formula & symmetry & theory & calculated band gap [eV] \\
\hline
Mo9Se11 & P63/m, no. 176 & HSE06 & 0.00 \\